Calculated properties

Y3SnSe2 (C2/c) by r²SCAN -> shear modulus 44 GPa, Young's modulus 109 GPa
ZrZn16Ge15As8P24 (P1), (1-11) slab by r²SCAN -> surface energy 0.92 J/m²
Co2GaGe2 (P-3m1) by PBEsol -> calculated band gap 0.00 eV
SnGeSe2 (Pmc21) by r²SCAN -> electronic permittivity by r2SCAN 14.23